First-principles data

compound & space group & method & result \\
\hline
Lu3InGe4O14 & R-3m & DFT-r2SCAN & effective mass of electrons 0.33 mₑ \\
BaFe$_2$N$_2$ & Ibam, No. 72 & DFT-PBEsol & ρ$_{calc}$ 5.72 g cm⁻³; DOS at the Fermi level 0.25 per eV per atom \\